First-principles data

Hf2 P2 Sc1 (P4/mbm, #127) / r²SCAN / reflectance at a wavelength of 450 nm: 45 % / reflectance at a wavelength of 550 nm: 48 % / reflectance at a wavelength of 633 nm: 49 % / reflectance at a wavelength of 650 nm: 49 %
Ba4 Fe1 Nb1 O8 (P2_1/c, #14) / r2SCAN+U / computed smallest direct gap: 3.11 eV
Br1 Cd1 Cl2 Cs1 (P4/mmm, #123) / r²SCAN / band gap Eg neglecting spin-orbit coupling (r2SCAN): 2.04 eV
Ag1 Al3 La1 (Cmcm, #63) / r²SCAN / ΔEf: -0.47 eV/atom
Sr2GaMoO6 (P21/c) / r2SCAN+U / average spin moment per Mo atom including induced moments: 1 μ_B
Rb3WF7 (P4/mbm) / HSE06 / computed band gap Eg: 2.16 eV
Al2 Bi2 Ga2 O9 (Pbam, #55) / r2SCAN shifted to the HSE06 gap / refractive index along the a axis at 589 nm: 2.06 / b-axis refractive index at 589 nm: 2.06 / nc(589 nm): 2.02
Zr2Rh3Si (R-3m) / r²SCAN / density of electronic states at εF: 0.52 per eV per atom
Gd1 H3 (P-3c1, #165) / r²SCAN / hydrostatic pressure coefficient of the energy gap: -27.5 meV/GPa / computed hydrostatic deformation potential of the gap (dE_g/dlnV): 2.15 eV / computed derivative of the smallest direct gap with respect to ln V: 2.15 eV / logarithmic volume derivative of the magnetic moment: 0.01 / bulk modulus −V(∂P/∂V): 78.1 GPa; vs experiment: bulk modulus = 80 GPa (hcp, pressure derivative fixed at 4, X-ray compression)
Cu4 Sn4 Tm3 (C2/m, #12) / r²SCAN / elastic stiffness constant C11: 173 GPa / elastic stiffness constant C12: 45.6 GPa / elastic stiffness constant C13: 53.0 GPa / elastic stiffness constant C22: 170 GPa / elastic stiffness constant C23: 74.3 GPa / elastic stiffness constant C33: 156 GPa
Ca3 Cu1 N2 O1 (P4/mmm, #123) / r²SCAN / ΔEf: -1.42 eV/atom
Cu1 In1 S3 Zr1 (P2_1/m, #11) / r²SCAN / absolute value of the nuclear quadrupole coupling constant of indium: 44.5 MHz / position of the highest-frequency peak in the indium NQR spectrum: 7.17 MHz / zirconium electric field gradient (Vzz): -2.57 ×10²¹ V/m² / quadrupole asymmetry parameter for zirconium: 0.68 / absolute value of the nuclear quadrupole coupling constant of zirconium: 11.0 MHz / position of the highest-frequency peak in the zirconium NQR spectrum: 3.06 MHz
CsCl-type InTe / r2SCAN+rVV10 / mean Bader atomic volume of indium: 22.8 Å3 / mean Bader atomic volume of tellurium: 33.4 Å3
Ca1 Rh1 Zn1 (Pnma, #62) / r²SCAN / mean Bader atomic volume of calcium: 13.6 Å3 / mean Bader atomic volume of rhodium: 26.2 Å3 / mean Bader atomic volume of zinc: 17.4 Å3
Mn1 Pd6 Pt5 (Cmmm, #65) / r²SCAN / modulus of rigidity (G): 65.3 GPa / Young's modulus of elasticity: 178 GPa / Poisson ratio: 0.36 / density ρ: 15.4 g/cc / bulk modulus −V(∂P/∂V): 211 GPa / universal elastic anisotropy index: 0.89
Dy2 K3 Nd1 Se6 (C2/m, #12) / r2SCAN+rVV10 shifted to the HSE06 gap (remark: 4f levels left out) / direct optical absorption onset E_onset at 1 μm⁻¹: 3.39 eV / computed onset–gap separation (E_onset − E_gap): 0.72 eV / direct optical absorption onset E_onset at 10 μm⁻¹: 3.52 eV / direct contribution to the absorption coefficient at 589 nm: 0.00 per μm / theoretical maximum power conversion efficiency of a 0.5 μm thick solar cell from direct absorption: 1.4 %